First-principles data

rhombohedral WHfLi2O6 [R3], Pt replacing Li (3-fold site), on 1 of 8 sublattice sites | DFT-PBE | net spin moment of the cell: 0.998 μB | largest spin moment on one atom: 0.742 μB
ZnSiN2 [P3m1], (11-20) surface, 7.6 Å film | DFT (r2SCAN) | mean distance to the nearest neighbour: 1.760 Å | distance between the film's outermost nuclei: 6.659 Å | shortest distance between two atoms: 1.626 Å
(100) perovskite ZrBaS3 surface [Pnma], slab thickness = 14.2 Å | HSE06@PBE | ionization potential: 6.51 eV
orthorhombic ordered In0.5Al0.5N [Pmn21] | DFT-PBE | highest zone-centre vibration of the computed cell: 703.9 cm⁻¹